Simulation summary

RPBE on rescaled r²SCAN geometries predicts that the Co-H pair (Co on Cu's site and interstitial H) in Cu (space group Fm-3m) (108-site supercell, 3.15 Å apart, sharing 3 host neighbours, H beside 6 Cu) (remark: not checked against measurements) has a binding energy Eb (positive values indicate an attractive interaction) of -0.030 eV.